Simulation summary

Q: What does SevenNet-l3i5 (machine-learned potential) give for CsSrCO3F (P-6m2)?
A: The c44 is 16.17 GPa, the Poisson's ratio νH in the Hill approximation is 0.302, the speed of sound (longitudinal, polycrystalline) is 4.208 km s⁻¹, the aggregate shear-wave velocity VS is 2.240 km s⁻¹ and the Debye temperature ΘD from the average sound velocity is 283.1 K.

Task: estimate the MS-PBEl result for V6CN2 (P-31m).
Answer: formation enthalpy -0.80 eV/atom

Q: What does DFT (LDA) give for MoTeS4 (P2/m)?
A: The net spin moment is 0.00 Bohr magnetons per atom.

Task: estimate the r²SCAN+rVV10 result for Na2PbGeTe3Se (Cm).
Answer: CBM effective mass 0.43 m_e